Simulation summary

| compound | case | functional | remark | result |
|---|---|---|---|---|
| SiOCH model surface of methylated a-SiO2 (2.8 Si-CH3/nm², 1.4 OH/nm²) | reaction O-H* + WF6 → O-WF5* + HF, supercell area of 1.45 nm² | rev-vdW-DF2//r2SCAN+rVV10 | r2SCAN+rVV10 missed its lab check on barriers; one patch of a glass that a learned potential made; the slab may have a lower form | E_a from the adsorbed state 0.91 eV; ΔE_TS (vs. separated reactants) 0.53 eV |
| amorphous InGaZnO_x (In/Ga/Zn molar ratio 2/1/2) | O atom (neighbours Zn at 2.01 Å (which has 4 O), Zn at 2.03 Å (4 O), In at 2.14 Å (5 O), In at 2.31 Å (4 O); 2.43 Å from the defect) at an O vacancy (charge 0; the missing O was bonded to 3 In and 1 Ga; nearest metals Ga at 1.6 Å, In at 1.9 Å, In at 2.4 Å, In at 2.4 Å and Ga at 3.5 Å), 1 eV broadening, energies calibrated against the measured ZnO peak | r2SCAN with a full core hole | such values missed their lab check; a learned potential made the glass | oxygen K-edge absorption peak energy (5th of 5 peaks) 547.1 eV |
| gas-phase ion-pair formation e⁻ + Zr(NMe2)(OH) → Zr(OH)⁺ + NMe2⁻ + e⁻ | - | r2SCAN-D4//ωB97X-D3(BJ) | not checked against measurements; a ground state's spin is unsure | thermodynamic threshold (T = 0 K) 9.33 eV |
| bare W(110) substrate | ordered monolayer of the thiol C7H8S (R-SH → RS* + ½ H2, R = benzyl) | BEEF-vdW on rev-vdW-DF2 geometries | this kind of calculation missed its lab check | optimal packing density among 3.54, 4.04 and 4.72 (lowest energy per molecule) 3.54 molecules/nm² |
| gas-phase ligand exchange via proton transfer WCl6 + (CH3)2NNH2 → W(CH3N(CH3)NH)Cl5 + HCl | - | r2SCAN-D4//ωB97X-D3(BJ) | the same calculation in ωB97M-V missed its lab check on transition metals' reaction enthalpies | enthalpy of reaction at 298 K -46.8 kJ mol⁻¹ |
| amorphous Ga-Zn oxide (Ga:Zn = 5:1) | Zn atom (bonded to 5 O; 3.77 Å from the defect) at an O vacancy holding one H (charge +1; as H on metal; the missing O was bonded to 3 Ga; nearest metals Ga at 2.0 Å, Ga at 2.4 Å, Ga at 2.5 Å, Ga at 3.1 Å and Zn at 3.5 Å) | HSE06 on r2SCAN geometries | such values missed their lab check; a learned potential made the glass | C_Q (e²qQ/h) of ⁶⁷Zn -19.0 MHz |
| the reaction SiH2N(CH3)2* → SiHN(CH3)2* + H* on Si-terminated IrSi(011) (axes b < a < c) | - | rev-vdW-DF2 | not checked against measurements | reaction energy E_rxn, non-interacting separate adsorbates -0.21 eV |
| a-Si2N2O with 1.7 NH2, 3.4 OH and 3.4 NH surface sites per nm² | band of the N-H stretch of NH bonded to two Si (2 modes per cell), simulation cell of 1.2 nm² | r2SCAN+rVV10 | one small patch, and a learned potential made the glass | average length of the bonds undergoing the stretching vibration 1.015 Å; Cartesian IFC between the bonded atoms in the bond direction 41.1 eV/Å² |